DFT results

r²SCAN gives ordered Sn0.75Si0.25 in P-4m2 a shear modulus (Hill average) of 31.51 GPa, a Young's modulus (Hill average) of 78.54 GPa, an elastic constant C11 of 97.72 GPa, an elastic constant C12 of 20.78 GPa, an elastic constant C13 of 35.96 GPa and an elastic constant C33 of 83.23 GPa.

PET-OMat-S (machine-learned potential) gives ordered Cd0.5Zn0.5S0.75Se0.25 in P3m1 a shear modulus (Hill average) of 22.43 GPa, a Young's modulus (Hill average) of 59.39 GPa, an elastic constant C11 of 85.37 GPa, an elastic constant C12 of 42.87 GPa, an elastic constant C13 of 36.38 GPa and an elastic constant C33 of 105.5 GPa.

PET-MAD-S 1.6 (machine-learned potential) gives InNbO2S2 in Cmmm a shear modulus (Hill average) of 52.37 GPa, a Young's modulus (Hill average) of 137.8 GPa, a Poisson's ratio (Hill average) of 0.316, a longitudinal speed of sound in a polycrystal of 6.182 km/s, a transverse speed of sound in a polycrystal of 3.208 km/s and an elastic Debye temperature of 419.7 K.

PET-MAD-S 1.6 (machine-learned potential) gives Ti2SiGe in Pmma (remark: doubtful: it relaxed to a cell whose proportions differ from the given one's by over 8%) a shear modulus (Hill average) of 40.69 GPa and a Young's modulus (Hill average) of 105.7 GPa.